Computed values

## lithium magnesium tin selenide Li₂MgSnSe₄ (space group I4̄, #82)
a fit to the RPA's screening (on r2SCAN's bands) results
inverse range of the screening: 1.13 Å⁻¹

## CoZn3 (space group P63/mmc)
r2SCAN with spin-orbit coupling, self-consistent results
self-consistent anisotropy constant K in r2SCAN: -0.24 MJ/m³
self-consistent anisotropy energy per magnetic atom in r2SCAN: -0.076 meV

## palladium chromium telluride PdCrTe₄ (space group P2/m, #10)
r2SCAN+rVV10 results
formation energy: -0.35 eV/atom

## Ag₂InBSe₄ (space group P1, #1), non-spin-polarized
r2SCAN+rVV10 results
volume: 22.9 Å³/atom

## hexagonal ZrP (space group P63/mmc), (10-11) surface
r2SCAN meta-GGA results
surface energy: 1.59 J/m2

## Sc₅ZrCu₄ intermetallic (space group P4/mmm, #123)
r2SCAN meta-GGA results
formation energy: -0.20 eV/atom

## SiI2Br (space group Pnma), (210) surface
r2SCAN+rVV10 results
surface energy: 0.10 J/m2

## C₂₀H₁₉O₄NS (space group P1, #1)
r2SCAN+D4 results
net magnetic moment: 0.00 μB/atom

## NaSbI₄ (space group C2/m, #12)
r2SCAN+rVV10 results
formation energy: -0.71 eV/atom

## hafnium gallium nitride Hf₄GaN₂ (space group P6₃/mmc, #194), (0001)-oriented surface
r2SCAN meta-GGA results
surface energy: 2.40 J/m2

## magnesium gallium selenide Mg₂Ga₂Se₅ (space group P3̄m1, #164)
r2SCAN+rVV10 results
net magnetic moment: 0.00 μB/atom

## lanthanum tin silicide La₃SnSi (space group Cmmm, #65), (201)-oriented surface
r2SCAN meta-GGA results
surface energy: 0.92 J/m2